Simulation summary

| formula | symmetry | system | method | remark | result |
|---|---|---|---|---|---|
| indium zinc oxide (amorphous, 1 In per 3 Zn) | - | O atom (bonded to 3 In and 1 Zn; 2.89 Å from the defect) at an O vacancy with one H 2.5 Å away (charge -1; as H on metal; the missing O was bonded to 1 In and 3 Zn; the metals nearest to the vacant site are Zn at 1.5 Å, Zn at 1.7 Å, In at 2.1 Å, Zn at 2.1 Å and Zn at 3.1 Å) | r2SCAN | not checked against measurements; a learned potential made the glass; it may ionize in a larger cell; metals trap two of the electrons, and in HSE06 such forms are almost never as stable as charge +1; without the cell's charged background, about 0.2 eV higher per unit of positive charge; with the core hole its sign may differ | ΔEB(O 1s, initial state) with respect to the pristine-film O average -0.11 eV; defect-induced initial-state shift in the O 1s binding energy of the same atom 0.00 eV |
| clean ZrN(100) surface | - | etch step *Zr + *NH2 + HCl(g) → *Zr-Cl + NH3(g) (HCl turning NH2 into NH3; once the site has reacted with 2 HCl), 1.36 nm^2 surface supercell | RPBE//r2SCAN+rVV10 | not checked against measurements; a barrierless path may exist; a higher saddle may lie on the way; the saddle covers only a later part of the step | energy barrier from the adsorbed state 0.37 eV; transition state energy with respect to the separated reactants -0.03 eV |
| initially bare cubic TaN(100), then modified (added Cl: 10.4 per nm²) | - | recoil ejection of Cl from the surface, momentum imparted along the outward normal to the topmost atom, Cl, held to the surface by 1 Cl-Ta bond, 0.77 nm² surface cell at 0 K | r2SCAN+rVV10 on r2SCAN geometries | not checked against measurements; r2SCAN probably overstates the slab's magnetism | unrelaxed removal energy of neutral Cl (all atoms fixed) 4.92 eV |
| non-crystalline In–Ga–Zn oxide with [In]:[Ga]:[Zn] = 2:1:2 | - | O atom (bonded to 3 In and 1 Zn; 3.92 Å from the defect) at an O vacancy (charge 0; the missing O was bonded to 2 Ga and 1 Zn; nearest metals Ga at 1.3 Å, Zn at 1.9 Å, Ga at 2.7 Å, Zn at 2.8 Å and In at 3.4 Å) | r2SCAN | such values missed their lab check; a learned potential made the glass; includes a lasting rearrangement of the glass | ¹⁷O quadrupolar coupling constant C_Q -1.97 MHz; asymmetry ηQ of the quadrupole coupling tensor 0.77 |
| solution-phase equilibrium C4H5NO4²⁻ + [Cu(H2O)6]²⁺ ⇌ [Cu(C4H5NO4)(H2O)2]⁰ + 4 H2O (solvent: water) | - | ligand, in any protonation state: L-aspartate | PBE0-D3(BJ)/SMD//B3LYP-D4 with 12 explicit outer waters | the same calculation in ωB97M-V/SMD missed its lab check; the method's mean absolute error on like measurements is 3.3 log units | log10 of the stability constant at 25 °C 18.4 |
| clean Cu2O(111) surface | - | surface Cu atom (bonded to H and O, and to 2 Si of the adsorbate; 0.1 Å below the adsorbate-free surface's top heavy atom) beside reacted Si2H6 (split into SiH3 (on Cu and O) and SiH3 (on Cu)), adsorbed at an areal density of 0.81/nm² | PBEsol ΔSCF on r2SCAN+rVV10 geometries | its lab check passed, but had no case like this; another termination may be more stable; the surface is metastable, as it has a lower form; includes a rearrangement of the slab; other products may be lower; less sure for a transition metal in a compound | binding energy offset of the copper 2p3/2 photoemission peak from the substrate's own peak 0.93 eV |
| a single Fe adatom at an A step (with a square microfacet) of Re(0001) | - | - | RPBE | - | energy change for attachment to the step from the lower terrace, relative to the terrace site -0.769 eV |
| Ru(EtCp)(DMPD)–purge–CH3OH–purge sequence for thermal ALD of Ru on a Ru(10-11) substrate | - | doses: 10 Pa for 2 s then 100 Pa for 10 s, with 5 s purges, dmpd: 2,4-dimethylpentadienyl | a mean-field microkinetic model on r2SCAN+rVV10//rev-vdW-DF2 (worse than guessing on published processes) | this model missed its lab check; the model has no sink for the precursor's carbon, so any that stays limits growth; no growth of Ru, with solid C favoured; that may be false, as this functional puts deposition too far uphill | net Ru deposition per ALD cycle at 100 °C 0.00 atoms/nm²; net Ru deposition per ALD cycle at 200 °C 0.00 atoms/nm²; net Ru deposition per ALD cycle at 300 °C 0.00 atoms/nm²; net Ru deposition per ALD cycle at 400 °C 0.00 atoms/nm² |
| α-quartz silicon(IV) oxide | - | substitutional Mg impurity at the Si site adjacent to a vacant O site, μ_tot(q = 0) = 0 μB, μ_tot(q = -1) = 1 μB, q = 0 in a metastable atomic configuration | DD-r2SCAN | it has rearranged away from the named sites; such values missed their lab check | reorganization energy in charge state 0, from the optimized geometry of charge state -1 2.60 eV; reorganization energy in charge state -1, from the optimized geometry of charge state 0 3.13 eV |
| non-crystalline In–Ga–Zn oxide with [In]:[Ga]:[Zn] = 1:3:6 | - | O atom (neighbours Ga at 1.86 Å (which has 4 O), Ga at 1.88 Å (4 O), Zn at 1.90 Å (4 O)), defect-free, melt-quenched sample 5, broadened by 1 eV, energy scale aligned to the experimental peak of ZnO | r2SCAN with a full core hole | not checked against measurements; a learned potential made the glass | absolute height of the 1st of 2 peaks in the oxygen K-edge absorption spectrum 1.21 Mb; σ_peak (O K-edge, 2nd of 2 peaks) 0.39 Mb |
| reaction Pt(CH3)2(CO)2* → Pt(CH2)(CH3)(CO)2* + H* on Si-terminated PtSi(011) (axes b < a < c) precovered with 5.7 I per nm² | - | cell cross-section 1.58 nm^2 | RPBE//rev-vdW-DF2 | the surface itself rearranges; it binds differently on the clean surface | coverage-induced shift of the transition-state energy from its clean-surface value, both relative to the gas phase 3.32 eV |
| Ge in fcc Rh at the Σ = 11 symmetric tilt boundary, GB plane (113), rotation axis [1-10] | - | 0.84 nm² per solute atom | r2SCAN | not checked against measurements | surface segregation energy from a substitutional site in bulk Rh, solute left at its as-cleaved site (negative if bound) -1.28 eV |
| gas-phase ligand-exchange reaction WH(O)2Cl + AlH3 → WH2(O)2 + AlH2Cl | - | - | ωB97M-V//ωB97X-D3(BJ) | not checked against measurements | reaction enthalpy ΔHr (298 K) -14.1 kJ mol⁻¹; ΔrG(100 °C, 1 bar) -16.6 kJ mol⁻¹; ΔrG(200 °C, 1 bar) -17.2 kJ mol⁻¹; ΔrG(300 °C, 1 bar) -17.7 kJ mol⁻¹; ΔrG(400 °C, 1 bar) -18.3 kJ mol⁻¹ |
| MgZnO2:Ga (space group Pmc2₁) with Ga substituting 6.25% of Mg, [Ga_Mg] = 1.3×10²¹ cm⁻³ | - | ordered alloy supercell, periodic charge-neutral doping, pristine r2SCAN lattice constants, SOC not included | TASK on r2SCAN geometries | not checked against measurements | EV(doped) − EV(undoped) with the host cores aligned -0.038 eV; Bloch spectral weight of the VB edge 97 %; percentage contribution of gallium to the valence band maximum (VBM) 0.2 %; host-core-aligned shift of the conduction band minimum (CBM) with doping -0.256 eV; retained spectral weight at the conduction band minimum (CBM) 96 %; Ga contribution to the conduction band minimum 4.7 % |
| the aqueous half-reaction [Cu(HO2)(H2O)5]²⁺ + e⁻ ⇌ [Cu(HO2)(H2O)4]⁺ + H2O | - | ligand, in any protonation state: peroxide | LC-ωPBE-D3(BJ)/SMD//B3LYP-D4 with no outer waters and a literature proton hydration energy | the same calculation in ωB97M-V/SMD missed its lab check; the method's mean absolute error on like measurements is 0.44 V; a ligand is largely a radical, so the oxidation state is only formal | standard redox potential (vs. SHE) 1.36 V |
| CFCCHC(CF2)O* → CF2CCHCCF* + O*, Al/Cu-terminated θ-CuAl2(101) | - | - | harmonic transition-state theory on r2SCAN+rVV10//rev-vdW-DF2 | the same calculation in rev-vdW-DF2 missed its lab check on barriers | log10 of the reverse reaction rate per site in s⁻¹ at unit coverages and 300 °C -3.8 |
| cubic ordered In0.25Al0.75P | P-43m, no. 215 | substitutional Hf impurity at the In site, ordered alloy | r2SCAN with HSE06 band edges | a further charge may be stable; this method missed its lab check | most positive stable charge state 1 e; lowest stable defect charge state 0.00 e |
| PbZr0.5Ti0.5O3(001) thin-film capacitor (polar tetragonal P4mm phase) with Ir-terminated IrAl(001) electrodes at zero bias (short circuit) | - | 16 cation planes thick, ending in (Zr,Ti)O2 below and PbO above, ordered alloy, CsCl-type IrAl strained to fit the film, abrupt single-domain model, polarized away from the top interface, at the interface that the polarization points toward | r2SCAN+rVV10 | not checked against measurements; the electrode is strained by up to 5.7% | film–electrode spacing, measured from the outermost cations to the first electrode plane 1.88 angstrom; rumpling of the electrode's first atomic plane 0.00 angstrom; Bader charge per unit area of the electrode half nearer the interface -0.93 e/nm²; ⟨q_Bader⟩ of the film's outermost O atoms -1.21 e; maximum O–cation rumpling at the film's termination (positive for O outward) -0.31 angstrom |
| gaseous Mg(EtCp)(NH2) | - | name: amido(ethylcyclopentadienyl)magnesium | ωB97M-V//ωB97X-D3(BJ) | not checked against measurements; the ion is at best metastable | AEA -0.13 eV; anion vertical detachment energy 0.43 eV |
| ordered Hf0.5Zr0.5O2 | Pc, no. 7 | substitutional S impurity at the O site, O site, 2 Hf + 2 Zr neighbours at a mean 2.19 Å, net moment 1 μB at charge +5 and 0 μB at charge +4, metastable form at charge +5 | DD-r2SCAN | it has rearranged away from the named sites; one charge is never the lowest (negative U); an unsure charge correction; a lower structure may be missing; such values missed their lab check | Eem^vert (e⁻ capture, initial q = +5) 4.70 eV |
| hydroxylated α-Al2O3(0001), with 15.3 bridging OH per nm² | - | reaction O-Ti(OiPr)3* + H2O → O-Ti(OH)(OiPr)2* + iPrOH (co-reactant's ligand exchange; following O-H* + Ti(OiPr)4 → O-Ti(OiPr)3* + iPrOH; the grafted Ti is bonded to one O and two OH of the surface), slab area 1.37 nm² per cell | transition-state theory on r2SCAN+rVV10 | this method missed its lab check on barriers | log10 of the rate constant (s⁻¹) for reaction from the adsorbed state at 300 °C 3.3; log10 of the rate constant (s⁻¹) for reaction from the adsorbed state at 400 °C 4.6 |
| o-hafnium dioxide | Pca21, no. 29 | substitutional Co impurity at the Hf site | HSE06 | a further charge may be stable; this method missed its lab check | lowest stable defect charge state -3 e |
| the reaction SiH3CH3* → SiH2CH3* + H* on Si-terminated IrSi(011) (axes b < a < c) precovered with 8.9 CH3 per nm² | - | 1.57 nm² cell | RPBE//rev-vdW-DF2 | the layer rearranges into a lower form than its reference; the layer has a lower arrangement that the search missed; counts from the reactant's rearranged layer; the top may be too high, as its layer is in a higher form than the reactant's; the reactant is unbound in this method, so this means little | ETS − EIS, with the adsorbed reactant as initial state 2.97 eV |
| hydroxylated monoclinic ZrO2 (-111) facet with 4.5 μ-OH groups per nm² | - | surface Zr atom (bonded to 6 O; 1.8 Å below the adsorbate-free surface's top heavy atom) beside intact adsorbed Ti(NMe2)4, adsorbed at an areal density of 0.75/nm² | r2SCAN on r2SCAN+rVV10 geometries | a bond of the surface opens | atoms-in-molecules (AIM) charge on Zr in the ground state 2.61 e; q_Bader(Zr) with the core hole (hole charge included) 2.64 e |
| clean Pt(111) | - | surface Pt atom (bonded to 9 Pt, and to Mo of the adsorbate; 0.1 Å above the adsorbate-free surface's top heavy atom) beside intact adsorbed MoO2Cl2, adsorbed at an areal density of 0.94/nm² | PBEsol ΔSCF on r2SCAN+rVV10 geometries | its lab check passed, but had no case like this; partly dissociated, with a bond stretched by over 18% | EB(Pt 4f7/2) (EF = 0, calibrated to one experimental line) 71.41 eV; binding energy offset of the platinum 4f7/2 photoemission peak from the substrate's own peak 0.35 eV |
| InGaZnO4 (space group R3m) doped with 1.4×10²¹ cm⁻³ Ta on 11.1% of the Ga sites | - | layered Ga/Zn ordering, periodically repeated neutral impurities of Cs symmetry, r2SCAN lattice of the pure host crystal, spin-orbit coupling not included | TASK on r2SCAN geometries | the same calculation in HSE06 missed its lab check; another form is close in energy, and other methods may prefer it | Drude effective mass in the c direction of the dopant-free host with the same number of electrons in rigid bands 1.08 m_0; rigid-band optical mass m*_opt perpendicular to c of the undoped crystal at matched electron density 0.531 m_0 |
| regular O atom (as a self-trapping site) near the interface of amorphous Al2O3 on amorphous InGa3Zn2O8 | - | distance to interface 2 = 3.8 Å, in a-Al2O3, Al coordination number 2 | HSE06 | one site in one model | total spin magnetization in charge state 0 0.00 μ_B |
| H-terminated Ge(100)-(2×1) (one H per dimer atom) | - | C atom (in C5H5Mg; bonded to H, 2 C and Mg; one of 5 alike) of the adsorbed product of the step Ge-H* + MgCp2 → Ge-Mg(C5H5)* + CpH, adsorbed at an areal density of 0.78/nm² | r2SCAN on r2SCAN+rVV10 geometries | the product may have lower forms | atoms-in-molecules (AIM) charge on C in the ground state -0.23 e; q_Bader(C) with the core hole (hole charge included) -1.28 e; Bader electrons gained by the adsorbate upon core-hole creation (overestimates the charge transfer) 0.19 |
| reaction AlCl* → Al* + Cl* on Al/Rh-terminated RhAl(110) precovered with 4.9 AlCl per nm² | - | cell cross-section 1.01 nm^2 | harmonic transition-state theory on r2SCAN+rVV10//rev-vdW-DF2 | the same calculation in rev-vdW-DF2 missed its lab check on clean surfaces' barriers; the barrier may be too high, as the path starts above the reactants' lowest state; any barrier to entering the layer is left out | log10 γ (reaction probability per gas-phase collision with the surface, no blocking by the layer, 300 °C) 0.0 |
| GeO2 in non-crystalline form | - | one N2 molecule, guest in the most stable position of one cell, its centre 2.77 Å from the nearest atom of the empty glass, nearest guest–host pair N–O at 2.85 Å | PBE0-D3(BJ) on r2SCAN+rVV10 geometries | not checked against measurements; a learned potential made the glass | E_sol (vs. free gas, < 0 if bound) -0.17 eV |
| wurtzite aluminium nitride | - | substitutional Ta impurity at the Al site, charge 0, spin 1, about C3v symmetry, nucleus: N with 3 Al at 1.87 to 1.88 Å and 1 Ta at 2.21 Å, 2.21 Å from the atom with the most spin | HSE06 | - | ¹⁴N isotropic hyperfine coupling constant -2.96 MHz; nitrogen-14 anisotropic hyperfine parameter (A∥ − a)/2 -0.86 MHz; ¹⁴N nuclear quadrupole coupling constant 0.47 MHz; asymmetry of the EFG tensor 0.00; site spin magnetisation (Voronoi-cell integration) 0.082 electrons; PAW-sphere s spin population of the atom -0.002 electrons |
| zinc-blende gallium monoarsenide | F-43m, no. 216 | substitutional Bi impurity at the Ga site, total spin moment of 1 μB in the +1 charge state and 0 μB in the 0 charge state | r2SCAN + one-dimensional multiphonon theory with HSE06 coupling | other routes probably dominate; such values missed their lab check badly, and real capture can be far faster | direct non-radiative multiphonon capture cross-section for electrons at 300 K, defect initially in charge state +1 4.8e-17 cm² |